Simulation summary

PBEsol run on α-quartz SiO₂(10-10) with 7.6 vicinal silanols per nm², band of the Si-O stretch of OH bonded to Si (mixed with the motion of the slab's own bonds; the highest in wavenumber of 3 such; one mode per cell) at the reacting site after the step O-H* + HfCl4 → O-HfCl3* + HCl, 1.3 nm² cell (remark: such values missed their lab check in r2SCAN+rVV10; the product may have lower forms) finished: vibrational frequency in the harmonic approximation = 968 cm⁻¹